Compound	Symmetry	Case	Functional	Remark	Result
AgCuS	Cmcm	electrons	HSE06 with spin–orbit coupling	-	(PF/τ)_max (300 K) 24 ×10¹⁰ W/(m K² s)
monoclinic Sr2ScTaS6	P2_1/c, #14	mobile holes (h⁺)	HSE06 with spin–orbit coupling	-	highest power factor normalised by the relaxation time at 300 K with a Seebeck coefficient of magnitude no less than 100 microvolts per K 4.8 ×10¹⁰ W/(m K² s)
tetragonal Cs3Ta(O2)4	I-42m, #121	CB electrons	HSE06 with spin–orbit coupling	-	(PF/τ)_max (300 K) 11 ×10¹⁰ W/(m K² s); (PF/τ)_max (600 K) 25 ×10¹⁰ W/(m K² s); (PF/τ)_max (900 K) 31 ×10¹⁰ W/(m K² s)
triclinic Cu4In3AlSe8	P1, #1	mobile holes (h⁺)	HSE06 with spin–orbit coupling	-	(PF/τ)_max (900 K) 48 ×10¹⁰ W/(m K² s)
CaAl2O4	P63	holes	HSE06 with spin–orbit coupling	-	(PF/τ)_max (600 K) 7.8 ×10¹⁰ W/(m K² s); (PF/τ)_max (900 K) 8.7 ×10¹⁰ W/(m K² s)
FeSn2(CN)6	P-3	holes	HSE06 with spin–orbit coupling	-	(PF/τ)_max (300 K) 20 ×10¹⁰ W/(m K² s); (PF/τ)_max (600 K) 36 ×10¹⁰ W/(m K² s); (PF/τ)_max (900 K) 41 ×10¹⁰ W/(m K² s)
monoclinic Y4C7	P2_1/c, #14	mobile holes (h⁺)	r2SCAN with spin–orbit coupling	The undoped crystal's own electrons and holes change the coefficient by 10 μV/K or more up to 10¹⁹ per cm³ at 300 K, up to 10²⁰ at 600 K and up to 10²⁰ at 900 K, and the second set's often at heavier doping and lower temperature too. Those values, of which some even have their sign reversed, hang on the gap, and on giving electrons and holes the same relaxation time. r2SCAN usually makes a gap too narrow. HSE06 gives these bands a gap of 0.33 eV	highest power factor normalised by the relaxation time at 600 K with a Seebeck coefficient of magnitude no less than 100 microvolts per K 17 ×10¹⁰ W/(m K² s)
monoclinic MgSb4Se7	C2/m, #12	CB electrons	r2SCAN with spin–orbit coupling	The undoped crystal's own electrons and holes change the coefficient by 10 μV/K or more up to 10¹⁸ per cm³ at 600 K and up to 10¹⁹ at 900 K, and the second set's often at heavier doping and lower temperature too. Those values hang on the gap, and on giving electrons and holes the same relaxation time. r2SCAN usually makes a gap too narrow. HSE06 gives these bands a gap of 0.57 eV	highest power factor normalised by the relaxation time at 600 K with a Seebeck coefficient of magnitude no less than 100 microvolts per K 8.1 ×10¹⁰ W/(m K² s)
trigonal Ge2As2Se5	P-3m1, #164	CB electrons	HSE06 with spin–orbit coupling	-	(PF/τ)_max (300 K) 19 ×10¹⁰ W/(m K² s); (PF/τ)_max (600 K) 60 ×10¹⁰ W/(m K² s)
orthorhombic SrZrO3	Cmcm, #63	mobile holes (h⁺)	r2SCAN with spin–orbit coupling	-	(PF/τ)_max (900 K) 55 ×10¹⁰ W/(m K² s)
Ba3Bi2Te2S4	R-3m	electrons	HSE06 with spin–orbit coupling	-	(PF/τ)_max (300 K) 2.4 ×10¹⁰ W/(m K² s); (PF/τ)_max (600 K) 4.5 ×10¹⁰ W/(m K² s); (PF/τ)_max (900 K) 7.9 ×10¹⁰ W/(m K² s)
Bi2Ge2S5	P-3m1	holes	HSE06 with spin–orbit coupling	-	(PF/τ)_max (900 K) 57 ×10¹⁰ W/(m K² s)
monoclinic B2S3	P2_1/c, #14	mobile holes (h⁺)	r2SCAN with spin–orbit coupling	-	(PF/τ)_max (300 K) 4.4 ×10¹⁰ W/(m K² s); (PF/τ)_max (600 K) 7.8 ×10¹⁰ W/(m K² s); (PF/τ)_max (900 K) 13 ×10¹⁰ W/(m K² s)
hexagonal Ca3(BO3)P	P6_3/mmc, #194	CB electrons	HSE06 with spin–orbit coupling	-	highest power factor normalised by the relaxation time at 300 K with a Seebeck coefficient of magnitude no less than 100 microvolts per K 9.8 ×10¹⁰ W/(m K² s)
alpha-KHF2	-	mobile holes (h⁺)	HSE06 with spin–orbit coupling	The holes are so heavy that they may hop rather than move in bands, which the calculation assumes	(PF/τ)_max (300 K) 39 ×10¹⁰ W/(m K² s); (PF/τ)_max (600 K) 39 ×10¹⁰ W/(m K² s); (PF/τ)_max (900 K) 33 ×10¹⁰ W/(m K² s)
rhombohedral KZn2(BO3)Br2	R32, #155	mobile holes (h⁺)	HSE06 with spin–orbit coupling	-	(PF/τ)_max (300 K) 3.8 ×10¹⁰ W/(m K² s); (PF/τ)_max (600 K) 8.2 ×10¹⁰ W/(m K² s); (PF/τ)_max (900 K) 10 ×10¹⁰ W/(m K² s)
trigonal ordered MgTe0.8Se0.2	P3m1, #156	mobile holes (h⁺)	HSE06 with spin–orbit coupling	-	highest power factor normalised by the relaxation time at 300 K with a Seebeck coefficient of magnitude no less than 100 microvolts per K 1.2 ×10¹⁰ W/(m K² s); highest power factor normalised by the relaxation time at 600 K with a Seebeck coefficient of magnitude no less than 100 microvolts per K 11 ×10¹⁰ W/(m K² s)
CdSe	P63mc	holes	HSE06 with spin–orbit coupling	-	(PF/τ)_max (900 K) 26 ×10¹⁰ W/(m K² s)
tetragonal ordered Ba0.2Sr0.8Te	I4/mmm, #139	CB electrons	HSE06 with spin–orbit coupling	-	(PF/τ)_max (300 K) 7.2 ×10¹⁰ W/(m K² s); (PF/τ)_max (600 K) 21 ×10¹⁰ W/(m K² s); (PF/τ)_max (900 K) 37 ×10¹⁰ W/(m K² s)
YCuS2	P212121	electrons	HSE06 with spin–orbit coupling	-	(PF/τ)_max (900 K) 49 ×10¹⁰ W/(m K² s)
Ba2Sn	Pnma	holes	r2SCAN with spin–orbit coupling	The undoped crystal's own electrons and holes change the coefficient by 10 μV/K or more up to 10¹⁹ per cm³ at 600 K and up to 10²⁰ at 900 K, and the second set's often at heavier doping and lower temperature too. Those values, of which some even have their sign reversed, hang on the gap, and on giving electrons and holes the same relaxation time. r2SCAN usually makes a gap too narrow. HSE06 gives these bands a gap of 0.38 eV	(PF/τ)_max (300 K) 5.3 ×10¹⁰ W/(m K² s); (PF/τ)_max (600 K) 12 ×10¹⁰ W/(m K² s); (PF/τ)_max (900 K) 18 ×10¹⁰ W/(m K² s)
monoclinic TcO3F	P2_1/c, #14	mobile holes (h⁺)	r2SCAN with spin–orbit coupling	The holes are so heavy that they may hop rather than move in bands, which the calculation assumes	(PF/τ)_max (600 K) 16 ×10¹⁰ W/(m K² s); (PF/τ)_max (900 K) 16 ×10¹⁰ W/(m K² s)
cubic HfV2O7	Pa-3, #205	mobile holes (h⁺)	r2SCAN with spin–orbit coupling	The holes are so heavy that they may hop rather than move in bands, which the calculation assumes	(PF/τ)_max (600 K) 15 ×10¹⁰ W/(m K² s)
ZnS	P3m1	electrons	HSE06 with spin–orbit coupling	-	(PF/τ)_max (300 K) 1.8 ×10¹⁰ W/(m K² s); (PF/τ)_max (600 K) 4.8 ×10¹⁰ W/(m K² s); (PF/τ)_max (900 K) 8.2 ×10¹⁰ W/(m K² s)
tetragonal PtO	P4_2/mmc, #131	mobile holes (h⁺)	HSE06 with spin–orbit coupling	-	highest power factor normalised by the relaxation time at 300 K with a Seebeck coefficient of magnitude no less than 100 microvolts per K 3.4 ×10¹⁰ W/(m K² s)
orthorhombic Sr3GeO	Pnma, #62	mobile holes (h⁺)	r2SCAN with spin–orbit coupling	The undoped crystal's own electrons and holes change the coefficient by 10 μV/K or more up to 10¹⁸ per cm³ at 600 K and up to 10¹⁹ at 900 K, and the second set's often at heavier doping and lower temperature too. Those values hang on the gap, and on giving electrons and holes the same relaxation time. r2SCAN usually makes a gap too narrow. HSE06 gives these bands a gap of 0.70 eV	(PF/τ)_max (900 K) 32 ×10¹⁰ W/(m K² s)
Rb3CuO2	P21/c	holes	HSE06 with spin–orbit coupling	The holes are so heavy that they may hop rather than move in bands, which the calculation assumes	(PF/τ)_max (300 K) 2.4 ×10¹⁰ W/(m K² s); (PF/τ)_max (600 K) 2.3 ×10¹⁰ W/(m K² s); (PF/τ)_max (900 K) 2.1 ×10¹⁰ W/(m K² s)
AlVO4	P-1	electrons	HSE06 with spin–orbit coupling	The electrons are so heavy that they may hop rather than move in bands, which the calculation assumes	(PF/τ)_max (300 K) 3.8 ×10¹⁰ W/(m K² s); (PF/τ)_max (600 K) 4.3 ×10¹⁰ W/(m K² s); (PF/τ)_max (900 K) 4.2 ×10¹⁰ W/(m K² s)
WMo2Te4Se2	P3m1	holes	HSE06 with spin–orbit coupling	-	(PF/τ)_max (300 K) 4.7 ×10¹⁰ W/(m K² s); (PF/τ)_max (600 K) 9.1 ×10¹⁰ W/(m K² s); (PF/τ)_max (900 K) 20 ×10¹⁰ W/(m K² s)
rhombohedral SnSb2Te4	R-3m, #166	CB electrons	r2SCAN with spin–orbit coupling	The undoped crystal's own electrons and holes change the coefficient by 10 μV/K or more up to 10¹⁸ per cm³ at 300 K, up to 10¹⁹ at 600 K and up to 10²⁰ at 900 K, and the second set's often at heavier doping and lower temperature too. Those values, of which some even have their sign reversed, hang on the gap, and on giving electrons and holes the same relaxation time. r2SCAN usually makes a gap too narrow. HSE06 gives these bands a gap of 0.12 eV	(PF/τ)_max (300 K) 32 ×10¹⁰ W/(m K² s); (PF/τ)_max (600 K) 88 ×10¹⁰ W/(m K² s); (PF/τ)_max (900 K) 130 ×10¹⁰ W/(m K² s)
monoclinic ScAlO3	P2_1/m, #11	CB electrons	HSE06 with spin–orbit coupling	-	(PF/τ)_max (300 K) 9.3 ×10¹⁰ W/(m K² s); (PF/τ)_max (600 K) 20 ×10¹⁰ W/(m K² s); (PF/τ)_max (900 K) 28 ×10¹⁰ W/(m K² s)
WTe2	P-6m2	electrons	r2SCAN with spin–orbit coupling	The undoped crystal's own electrons and holes change the coefficient by 10 μV/K or more up to 10¹⁹ per cm³ at 900 K, and the second set's often at heavier doping and lower temperature too. Those values hang on the gap, and on giving electrons and holes the same relaxation time. r2SCAN usually makes a gap too narrow. HSE06 gives these bands a gap of 0.97 eV	(PF/τ)_max (300 K) 26 ×10¹⁰ W/(m K² s); (PF/τ)_max (600 K) 58 ×10¹⁰ W/(m K² s); (PF/τ)_max (900 K) 81 ×10¹⁰ W/(m K² s)